1. CuAu-ordered GaAs0.5P0.5: WC hole eff. mass (directional harmonic avg.) 0.139 m_e
2. monoclinic In2SrBaO5 (space group Cc, No. 9), +1.5% uniaxial strain along [100], other dimensions held: r2SCAN meta-GGA (remark: doubtful) hole eff. mass (directional harmonic avg.) 0.721 m_e
3. hexagonal ordered Na0.5Li0.5S (space group P6_3/mmc, No. 194), +1.6% uniaxial strain along [1-100]: RPBE (remark: doubtful: the differences between the cells may be largely numerical noise or rounding) hole eff. mass (directional harmonic avg.) 0.788 m_e
4. rhombohedral WSnAg2O6 (space group R-3, No. 148): DFT (PBEsol) hole eff. mass (directional harmonic avg.) 1.967 m_e
5. HfPtS4 (space group P2/m), -0.8% biaxial strain in the (001) plane: optB88-vdW hole eff. mass (directional harmonic avg.) 0.600 m_e, E_strain 0.919 meV atom⁻¹, mean in-plane stress σ_∥ (positive = tensile) -0.922 GPa
6. Ge4SSeTe2, two-dimensional structure, +2% biaxial strain in its plane: DFT-LDA hole eff. mass (directional harmonic avg.) 0.144 m_e, E_strain 7.127 meV atom⁻¹, mean in-plane 2D stress (positive = tensile) 2.743 N/m
7. monoclinic TiBaF6 (space group P2/m, No. 10): DFT (PBE) (remark: doubtful) hole eff. mass (directional harmonic avg.) 0.865 m_e
8. monoclinic NbBi2LiO6 (space group Pm, No. 6): DFT (PBE) hole eff. mass (directional harmonic avg.) 2.393 m_e
9. tetragonal WMoSrBaO8 (space group I-4, No. 82): BLYP (remark: doubtful) hole eff. mass (directional harmonic avg.) 3.323 m_e
10. TlLiI2 (space group P4/mmm): DFT (PBEsol) hole eff. mass (directional harmonic avg.) 0.488 m_e
11. NaY2CuS4 (space group Cmcm): r²SCAN+rVV10 hole eff. mass (directional harmonic avg.) 0.735 m_e
12. rhombohedral AsI3 (space group R-3, No. 148): r²SCAN+D3(BJ) hole eff. mass (directional harmonic avg.) 1.335 m_e
13. thortveitite-type Mg2As2O7, +1% uniaxial strain along [100]: WC (remark: doubtful) hole eff. mass (directional harmonic avg.) 2.551 m_e
14. tetragonal ordered Mg0.5Zn0.5Te (space group P-4m2, No. 115), +2.4% biaxial strain in the (110) plane, other dimensions held: PBE+D3(BJ) hole eff. mass (directional harmonic avg.) 0.271 m_e
15. orthorhombic GeSi2O6 (space group C222, No. 21): DFT-LDA (remark: doubtful) hole eff. mass (directional harmonic avg.) 2.803 m_e
16. rhombohedral InBPAs (space group R3m, No. 160): PBE+D3(BJ) (remark: doubtful: the gap is so narrow that the bands may be inverted) hole eff. mass (directional harmonic avg.) 0.103 m_e
17. rhombohedral ZrHgN2 (space group R-3m, No. 166): DFT (PBE) (remark: doubtful: the gap is so narrow that the bands may be inverted) hole eff. mass (directional harmonic avg.) 0.567 m_e
18. open-framework Si (Si24), at 8 GPa: GFN1-xTB (tight binding) hole eff. mass (directional harmonic avg.) 0.434 m_e; vs lab value: Si (phase not stated) at ambient pressure: hole mass 0.16 m_e (lowest hole mass)
19. Hf2ZrGeO8 (space group P2): r2SCAN meta-GGA (remark: doubtful) hole eff. mass (directional harmonic avg.) 4.043 m_e
20. monoclinic ordered Sn0.5Si0.5O2 (space group Cc, No. 9), +2.4% uniaxial strain along [010]: DFT (PBEsol) (remark: doubtful) hole eff. mass (directional harmonic avg.) 4.650 m_e
21. rhombohedral Fe3GaO6 (space group R3, No. 146): PBE+U hole eff. mass (directional harmonic avg.) 1.810 m_e, largest local magnetic moment (spin contribution) 4.211 Bohr magnetons
22. SnHfO4 (space group I41/a): DFT (PBE) (remark: doubtful) hole eff. mass (directional harmonic avg.) 2.084 m_e
23. tetragonal Sn2SrCaO6 (space group P4/mmm, No. 123), at 3 GPa: DFT (PBE) (remark: doubtful) hole eff. mass (directional harmonic avg.) 1.029 m_e
24. Ge2SSe (space group Cc): WC hole eff. mass (directional harmonic avg.) 0.413 m_e